First-principles data

formula	symmetry	system	theory	remark	result
Li2CrBr4	C2/m	-	vdW-DF-C09	-	largest atomic spin magnetic moment 3.698 Bohr magnetons
rhombohedral PtIrSr$_2$	R3m	-	r2SCAN	-	V/N 34 Å³ per atom
rhombohedral ordered ZnS$_{0.5}$Te$_{0.5}$	R3m	-	PET-OMAD-S (machine-learned potential)	-	V/N 23 Å³ per atom
ScBr2I	C2/m	-2.4% biaxial strain in the (001) plane	r2SCAN	doubtful	harmonic average of the effective mass of holes over crystal directions 0.809 m_e
monoclinic Al$_2$In$_2$BP$_5$	Cm	-	SCAN+rVV10	-	effective mass of electrons 0.42 m_e
monoclinic In$_2$KCsO$_2$	Cm	-	HSE06	-	calculated direct gap E$_g$,dir 1.882 eV
rhombohedral CdCN$_2$	R-3m	-	rev-vdW-DF2	doubtful	harmonic average of the effective mass of holes over crystal directions 0.782 m_e
tetragonal WK$_4$O$_5$	I4	(110) biaxial strain, ε = -1%	Hartree-Fock	doubtful: the cells may differ in a second way, such as a distortion that only some of them made, so their differences needn't come from the stated change	calculated direct gap E$_g$,dir 12.04 eV